Simulation summary

Al_Zn in ZnMo2O7 (space group P21) was studied in r2SCAN with HSE06 band edges (remark: further charges may be stable), where its unpaired electron count at charge +1 equals 0.00 and its unpaired electron count at charge 0 equals 1. Within r2SCAN+U, TiNb3O6 (11-20) (space group R-3) (top layer O, then O (out of NbO2), NbO (out of NbO2) and NbO) is found to have a calculated E_gap at the surface of 0.76 eV. A random alloy of Sr6YMn0.25Sc0.75(BO3)6 (space group P-1) was studied in r2SCAN+U, where its average first-neighbour Mn–O interatomic distance equals 2.04 Å and its average first-neighbour Sc–O interatomic distance equals 2.09 Å. The Nb_W–Vac_Se pair in 2H-tungsten(IV) selenide was studied in r2SCAN meta-GGA, where its lowest energy found at a separation of 4.14 Å relative to the nearest-neighbor pair (charge state -1) equals 0.03 eV, its lowest energy found at a separation of 4.81 Å relative to the nearest-neighbor pair (charge state -1) equals 0.09 eV and its lowest energy found at a separation of 5.28 Å relative to the nearest-neighbor pair (charge state -1) equals 0.03 eV. The (110) face of disodium disilicate (Na2Si2O5) (space group P21/c) (top layer O, then Na2O3, from the bulk band edges) was studied in r2SCAN meta-GGA, where its CBM depth below vacuum equals 1.94 eV. Bi_Er in ErBi2O4Cl (space group P4/mmm) was studied in r2SCAN with HSE06 band edges (remark: further charges may be stable), where its N_unpaired (excluding 4f, q = +2) equals 0.00, its N_unpaired (excluding 4f, q = +1) equals 1 and its N_unpaired (excluding 4f, q = 0) equals 0.00. Cd4TeSe3 (210) (space group P-43m) (top layer a half-occupied layer of Se, then Cd, Te (out of TeSe) and Cd, from the bulk band edges) was studied in HSE06 hybrid DFT, where its E_vac − E_VBM equals 6.65 eV. F on O's site next to a vacancy of Zn in wurtzite ZnO (space group P63mc) was studied in r2SCAN meta-GGA, where its charge-state transition level (+/0) referenced to the VBM equals -0.13 eV and its charge-state transition level (0/-) referenced to the VBM equals 0.26 eV. Within HSE06 hybrid DFT, Al_Zn in MgCdZn2Te4 (space group I-42m) is found to have a charge-state transition level (+/0) referenced to the VBM of 2.22 eV and a charge-state transition level (+/0) under the CBM of 0.02 eV. Within HSE06 hybrid DFT, the F_O–Mg_Al pair in rhombohedral perovskite lanthanum aluminium oxide is found to have an E_bind for neutral pair from neutral constituents (positive means attraction) of 5.46 eV. Vac_Rb migration in RbThSe2F (space group P21/m) (ion charge: 1, path: the easiest) was studied in r2SCAN+rVV10 on a learned potential's paths, where its migration barrier equals 0.84 eV. Y4GeSi3 (100) (space group Pmm2) (top layer Y2Si2, then Y2GeSi) was studied in r2SCAN meta-GGA, where its work function Φ equals 3.14 eV. Within r2SCAN on a learned potential's paths, interstitial Ba (Ba_i) diffusion in BaZrWO6 (space group P-31c) (ion charge: 2, path: the easiest) is found to have a migration barrier of 0.65 eV. β-chromic arsenate (010) (top layer a half-occupied layer of Cr, then O, from the bulk band edges) was studied in HSE06 hybrid DFT, where its CBM depth below vacuum equals 2.99 eV. Within HSE06 hybrid DFT, P on C's site next to Si on C's site in 4H-SiC (space group P63mc) is found to have an E_bind for Fermi level at the valence band maximum (positive means attraction) of -0.24 eV, an E_bind for Fermi level in the middle of the gap (positive means attraction) of -0.01 eV, an E_bind for Fermi level at the conduction band minimum (positive means attraction) of -0.01 eV and an E_bind for neutral pair from neutral constituents (positive means attraction) of -0.01 eV. Within HSE06 hybrid DFT, the O_As–Vac_Ga pair in gallium monoarsenide (GaAs) is found to have a charge-state transition level (0/-) referenced to the VBM of 0.27 eV, a charge-state transition level (0/-) under the CBM of 1.08 eV, a charge-state transition level (-/2-) referenced to the VBM of 0.46 eV and a charge-state transition level (-/2-) under the CBM of 0.88 eV. SrNiC2 (100) (space group Amm2) (top layer a half-occupied layer of Sr, then NiC2) was studied in r2SCAN meta-GGA, where its average surface stress (fxx + fyy)/2 (positive in tension) equals 1.2 N/m. Within r2SCAN meta-GGA, scheelite hafnium germanate (110) (top layer O, then O and HfGe) is found to have a surface energy of 1.67 J m-2. Ge on Si's site next to interstitial O in beta-Si3N4 (space group P63/m) was studied in PBE0, where its E_bind for Ge_Si^0 + O_i^0 -> (Ge_Si–O_i)^0 (positive means attraction) equals 0.01 eV. Within r2SCAN meta-GGA, neutral Vac_Mg in MgGa (space group I41/a) (Mg-rich regime) is found to have a defect formation enthalpy ΔHf of 0.92 eV. Vac_Te in Ba3SnTeS4 (space group Cmcm) was studied in DD-RSH-CAM (remark: further charges may be stable), where its charge-state transition level (2+/0) referenced to the VBM equals 1.25 eV and its charge-state transition level (2+/0) under the CBM equals 2.12 eV. Within HSE06 hybrid DFT, Nb_Hf in Hf3TiO8 (space group P-1) (2i position, fractional coordinates 0.22, 0.79, 0.77) (remark: further charges may be stable) is found to have a charge-state transition level (+/0) referenced to the VBM of 3.75 eV and a charge-state transition level (+/0) under the CBM of 0.91 eV. Vac_Ge in Bi2GeO5 (space group Cmc21) was studied in HSE06 hybrid DFT, where its charge-state transition level (0/4-) referenced to the VBM equals 2.02 eV and its charge-state transition level (0/4-) under the CBM equals 1.77 eV. Within HSE06 hybrid DFT, a random substitutional alloy of PbxNi1−xS (x = 0.938) (space group Fm-3m) is found to have a calculated band gap of 0.90 eV. Within r2SCAN+rVV10, PaPuBr5 (space group P21/m) is found to have a V/N of 30.4 A^3/atom. Within r2SCAN meta-GGA, a self-trapped hole polaron in aluminum orthoarsenate (AlAsO4) (space group P3121) is found to have a self-trapping energy EST of 0.84 eV, an Et − Ev of 2.23 eV, a lattice distortion energy of 1.39 eV and a barrier height for site-to-site hopping of 0.42 eV. Ruddlesden–Popper KLaTiO4 (001) (top layer K, then O) was studied in r2SCAN meta-GGA, where its average surface stress (fxx + fyy)/2 (positive in tension) equals 0.4 N/m. Within r2SCAN meta-GGA, neutral Vac_Ba in BaZnPF (space group P4/nmm) (Ba-rich regime) is found to have a defect formation enthalpy ΔHf of 5.70 eV. The (0001) surface of Y8SiAs4S3 (space group R-3m) (ending in half a plane of Y over SiS3 and, on the other side, ending in half a plane of Y over 4 As) was studied in r2SCAN meta-GGA, where its averaged surface energy E_surf equals 1.69 J m-2 and its mean direction-averaged surface stress (tensile positive) equals -0.5 N/m. Within HSE06 hybrid DFT, the S_O–Vac_Ga pair in monoclinic gallium sesquioxide (remark: S_O–v_Ga can rearrange into a lower defect) is found to have a metastable charge-state transition level (2-/3-) referenced to the VBM of 2.96 eV and a metastable charge-state transition level (2-/3-) under the CBM of 1.22 eV. Within HSE06 hybrid DFT, AlCrSe3 (010) (space group Cmc21) (top layer Se, then Se and Al, from the bulk band edges) is found to have a CBM depth below vacuum of 4.96 eV. F on S's site in AgZnGaS3 (space group Cm) (site 2a at 0.5 0 0.7, in the growth that favours it most) was studied in r2SCAN with HSE06 band edges, where its midgap formation energy equals 1.05 eV.